When a surface Hf atom (bonded to 6 O and H; 1.6 Å below the adsorbate-free surface's top heavy atom) beside intact adsorbed SiHMe3 on hydroxylated monoclinic HfO2(-111) surface (2.3 terminal OH/nm², 2.3 bridging OH/nm²) (0.76 nm⁻² coverage) is calculated with r²SCAN+rVV10, the minimum Hf–O bond length is 2.02 Å, the d_max(Hf–O) is 2.24 Å and the d(Hf–H) is 2.17 Å.